Crystal  System  Functional  Remark  Result
bare Ru(0001)  reaction MoO2Cl2 → MoO2Cl* + Cl* at a full inhibitor layer of butylphosphonic acid (bound by BuPO3H2 → PC4H10O3* + ½ H2; 5.7 per nm²), less one molecule per cell,, 1.57 nm² cell, gas at 10 Pa  transition-state theory on rev-vdW-DF2//r2SCAN+rVV10  not checked against measurements; from a constrained structure, not a true saddle; the product can fall back, so it assumes a further step that takes 1 s; the reference layer relaxed to a lower form; with estimated vibrations  common logarithm of the net per-site reaction rate in s⁻¹ at 250 °C, competition from other reactions ignored -1.7; common logarithm of the net per-site reaction rate in s⁻¹ at 400 °C, competition from other reactions ignored -1.4; common logarithm of the net per-site reaction rate in s⁻¹ at 550 °C, competition from other reactions ignored -3.0
a-Si₃N₄ with an areal density of 4.3 per nm² for NH₂ and 4.3 per nm² for NH  reaction [C4H6O2]H* + RuO4 → [C4H6O2]ORuO2(OH)* at a full inhibitor layer of butanoic acid (bound by nPrCOOH + NH2* → C4H7O2* + NH3; 4.3 per nm²), in-plane cell area 1.16 nm², pressure of the gas 10 Pa  transition-state theory on optB88-vdW//r2SCAN+rVV10  not checked against measurements; its edge-sharing tetrahedra may be unusually reactive; one patch of a glass that a learned potential made; the slab has a lower form; with estimated vibrations  common logarithm of the net per-site reaction rate in s⁻¹ at 150 °C, competition from other reactions ignored -5.3; common logarithm of the net per-site reaction rate in s⁻¹ at 250 °C, competition from other reactions ignored -4.1; common logarithm of the net per-site reaction rate in s⁻¹ at 350 °C, competition from other reactions ignored -3.4
non-crystalline SiO₂ with 4.1 surface OH groups per square nanometer  reaction O-H* + Hf(OiPr)4 → O-Hf(OiPr)3* + iPrOH (Hf(OiPr)4 = tetraisopropoxohafnium) at a full inhibitor layer of bis(dimethylamino)dimethylsilane (bound by SiMe2(NMe2)2 + H* → SiC4H12N* + C2H7N; 2.1 per nm²), in-plane cell area 1.45 nm², pressure of the gas 10 Pa  transition-state theory on HSE06-D3(BJ)//r2SCAN+rVV10  not checked against measurements; an unconfirmed saddle; one patch of a glass that a learned potential made; the separated products may be too high; the slab has a lower form; with estimated vibrations  common logarithm of the net per-site reaction rate in s⁻¹ at 150 °C, competition from other reactions ignored -4.4; common logarithm of the net per-site reaction rate in s⁻¹ at 250 °C, competition from other reactions ignored -4.6; common logarithm of the net per-site reaction rate in s⁻¹ at 350 °C, competition from other reactions ignored -4.6
amorphous Al2O3 with 7.2 OH per nm²  reaction O-[C3H9Si]* + MoOCl4 → O-MoOCl3* + [C3H9Si]Cl at a full inhibitor layer of (dimethylamino)trimethylsilane (bound by SiMe3(NMe2) + H* → SiC3H9* + C2H7N; 2.7 per nm²), less one molecule per cell,, 1.11 nm² cell, gas at 10 Pa  transition-state theory on rev-vdW-DF2//r2SCAN+rVV10  not checked against measurements; one patch of a glass that a learned potential made; the slab has a lower form; with estimated vibrations  common logarithm of the net per-site reaction rate in s⁻¹ at 250 °C, competition from other reactions ignored -3.7; common logarithm of the net per-site reaction rate in s⁻¹ at 400 °C, competition from other reactions ignored -3.0; common logarithm of the net per-site reaction rate in s⁻¹ at 550 °C, competition from other reactions ignored -2.5